First-principles data

| crystal | symmetry | system | theory | result |
|---|---|---|---|---|
| CsKP2O4 | C2 | - | LDA | formation energy -1.9 eV per atom |
| CrCdAlF6 | P312 | on the lattice of CrCdInF6 | TASK | largest spin moment on one atom 3.032 μB |